DFT results

Q: What does HSE06 give for the neutral point defect Vac_As (site 4 of 5) in In₇GaAs₇Sb (Cm, monoclinic) (32-atom supercell)?
A: The computed maximum bandgap in the neighbourhood of the Fermi energy is 0.263 eV and the computed energy gap between occupied and unoccupied states is 0.000 eV.

Q: What does MACE-MPA-0 (machine-learned potential) give for Na2MgZrSe4 (P2/m)?
A: The enthalpy of formation is -1.29 eV atom⁻¹.

Task: estimate the optB88-vdW result for the neutral point defect Bᵢ in TiNbZn₄ (F4̄3m, cubic) (24-atom supercell).
Answer: density of states within about 0.4 eV of the Fermi energy 0.750 states/eV per atom

Q: What does HSE06 give for Sc3Ir2Sn (P4/mmm)?
A: The computed VBM–CBM gap is 0.00 eV.

Q: What does MACE-MPA-0+D3(BJ) (machine-learned potential) give for Zr₃TiNi₄Ge₄ (P4̄3m, cubic)?
A: The enthalpy of formation is -0.74 eV atom⁻¹.

Task: estimate the optB88-vdW result for the Nb₃Ge₂(100) surface (P4/mbm, tetragonal) (6.8 Å slab).
Answer: vacuum work function 4.50 eV

Task: estimate the BEEF-vdW result for a neutral Ti vacancy (site 1 of 2) in Ti6C5F (C2/m) (36-atom cell).
Answer: density of states within about 0.4 eV of the Fermi energy 0.274 states/eV per atom

Task: estimate the PBEsol result for LuFeO₃ orthoferrite (remark: doubtful).
Answer: enthalpy of formation -2.43 eV atom⁻¹

Q: What does MS-B86bl give for RhCuAl₂ (Fm3̄m, cubic)?
A: The density of states within about 0.4 eV of the Fermi energy is 0.366 states/eV per atom.

Task: estimate the r2SCAN result for the (110) surface of ZrMoN (P4/nmm) (9.0 Å film).
Answer: mean NN distance 2.181 Å, separation of the film's two opposite outermost atomic planes 6.948 Å and closest atom–atom distance 2.140 Å

Task: estimate the r2SCAN result for the (100) surface of MnRh5Cu2 (I4/mmm) (3.8 Å film).
Answer: density of states within about 0.2 eV of the Fermi energy 1.058 states/eV per atom, spin polarisation near the Fermi level -35.99 % and maximum atom-resolved spin moment 4.300 μB

Q: What does PBEsol give for a neutral H interstitial in Au8Cu3 (C2/m) (33-atom cell, Cu-rich)?
A: The ΔE_f is 0.50 eV.

Q: What does r2SCAN give for PdCo₂Ge₂ (P4/mbm, tetragonal)?
A: The enthalpy of formation is -0.09 eV atom⁻¹.

Task: estimate the r2SCAN result for the C40 tantalum disilicide(112̄0) surface (3.2 Å slab).
Answer: mean NN distance 2.451 Å, separation of the film's two opposite outermost atomic planes 2.604 Å and closest atom–atom distance 2.317 Å

Task: estimate the HSE06 result for the Sn₂Ge₃Se₂Te₃(112̄0) surface (R3m, rhombohedral) (8.3 Å slab).
Answer: computed direct band gap 1.299 eV

Task: estimate the r2SCAN result for La4InTe3 (I4/mmm).
Answer: a 6.517 Å and lattice parameter c 13.08 Å